CdTe / PET-OMAD-S (machine-learned potential) / arithmetic mean of the Voigt and Reuss shear moduli 13.58 GPa / E$_{Hill}$ 36.68 GPa / elastic stiffness coefficient c$_{11}$ 51.54 GPa / elastic stiffness coefficient c$_{12}$ 35.43 GPa / elastic stiffness coefficient c$_{44}$ 19.27 GPa / ν$_H$ 0.350 [expt.: shear modulus 14.2 GPa, Young's modulus 37.3 GPa, C11 53.5 GPa (cubic), C12 36.5 GPa (single crystal, 293 K, ultrasonic), C44 20.95 GPa (zincblende, 77 K), Poisson's ratio 0.4]
Zn$_6$SSe$_2$Te$_3$ (space group No. 156) / PET-OMat-S (machine-learned potential) / arithmetic mean of the Voigt and Reuss shear moduli 23.71 GPa / E$_{Hill}$ 61.19 GPa / elastic stiffness coefficient c$_{11}$ 85.38 GPa / elastic stiffness coefficient c$_{12}$ 32.57 GPa / elastic stiffness coefficient c$_{13}$ 26.79 GPa / elastic stiffness coefficient c$_{33}$ 95.22 GPa
Ag$_5$PdSn$_2$ (space group No. 6) / PET-OMat-S (machine-learned potential) / arithmetic mean of the Voigt and Reuss shear moduli 24.42 GPa / E$_{Hill}$ 66.58 GPa
Ga$_3$PAs$_2$ (space group No. 119), fixed In$_3$PAs$_2$ cell / GFN1-xTB (tight binding) / arithmetic mean of the Voigt and Reuss shear moduli 24.11 GPa / E$_{Hill}$ 55.62 GPa / elastic stiffness coefficient c$_{11}$ 61.03 GPa / elastic stiffness coefficient c$_{12}$ 6.58 GPa / elastic stiffness coefficient c$_{13}$ 12.68 GPa / elastic stiffness coefficient c$_{33}$ 54.75 GPa
LuTiSO$_6$ (space group No. 149) / MACE-MPA-0 (machine-learned potential) / arithmetic mean of the Voigt and Reuss shear moduli 73.26 GPa / E$_{Hill}$ 189.8 GPa / elastic stiffness coefficient c$_{11}$ 270.6 GPa / elastic stiffness coefficient c$_{12}$ 98.02 GPa / elastic stiffness coefficient c$_{13}$ 105.5 GPa / elastic stiffness coefficient c$_{33}$ 234.9 GPa
Al$_2$AsBi (space group No. 115), fixed Al$_2$AsSb cell / SevenNet-0+D3(BJ) (machine-learned potential) / arithmetic mean of the Voigt and Reuss shear moduli 16.36 GPa / E$_{Hill}$ 45.54 GPa / elastic stiffness coefficient c$_{11}$ 97.38 GPa / elastic stiffness coefficient c$_{12}$ 53.58 GPa / elastic stiffness coefficient c$_{13}$ 62.82 GPa / elastic stiffness coefficient c$_{33}$ 80.83 GPa
Zn$_6$S$_2$Se$_3$Te (space group No. 156) / Stillinger-Weber (force field) / arithmetic mean of the Voigt and Reuss shear moduli 33.97 GPa / E$_{Hill}$ 90.23 GPa / elastic stiffness coefficient c$_{11}$ 147.0 GPa / elastic stiffness coefficient c$_{12}$ 71.71 GPa / elastic stiffness coefficient c$_{13}$ 57.46 GPa / elastic stiffness coefficient c$_{33}$ 125.5 GPa
ScAl$_2$ (space group No. 227), fixed ScCo$_2$ cell / PET-OMat-S (machine-learned potential) / arithmetic mean of the Voigt and Reuss shear moduli 153.6 GPa / E$_{Hill}$ 381.3 GPa / elastic stiffness coefficient c$_{11}$ 453.7 GPa / elastic stiffness coefficient c$_{12}$ 142.0 GPa / elastic stiffness coefficient c$_{44}$ 152.1 GPa / ν$_H$ 0.241
CuAu-ordered InGaP$_2$ (space group No. 115) / GFN1-xTB (tight binding) / arithmetic mean of the Voigt and Reuss shear moduli 32.32 GPa / E$_{Hill}$ 84.38 GPa / elastic stiffness coefficient c$_{11}$ 120.8 GPa / elastic stiffness coefficient c$_{12}$ 38.45 GPa / elastic stiffness coefficient c$_{13}$ 57.20 GPa / elastic stiffness coefficient c$_{33}$ 102.8 GPa
wurtzite BP (space group P63mc) / GGA-PBE / arithmetic mean of the Voigt and Reuss shear moduli 162.8 GPa / E$_{Hill}$ 365.8 GPa / elastic stiffness coefficient c$_{11}$ 402.0 GPa / elastic stiffness coefficient c$_{12}$ 56.33 GPa / elastic stiffness coefficient c$_{13}$ 22.26 GPa [expt.: BP (F-43m): shear modulus 136 GPa, Young's modulus 324 GPa]
GaAlNP (space group No. 156) / r²SCAN (remark: doubtful) / arithmetic mean of the Voigt and Reuss shear moduli 44.81 GPa / E$_{Hill}$ 119.5 GPa / elastic stiffness coefficient c$_{11}$ 164.3 GPa / elastic stiffness coefficient c$_{12}$ 115.1 GPa / elastic stiffness coefficient c$_{13}$ 62.15 GPa / elastic stiffness coefficient c$_{33}$ 270.5 GPa
Lu$_2$HfSiO$_7$ (space group No. 8) / SevenNet-0 (machine-learned potential) / arithmetic mean of the Voigt and Reuss shear moduli 45.92 GPa / E$_{Hill}$ 122.2 GPa / ν$_H$ 0.330 / isotropic aggregate V$_P$ 5.044 km s⁻¹ / aggregate shear-wave velocity V$_S$ 2.541 km s⁻¹ / elastic-constant Debye temperature T$_D$ 350.4 K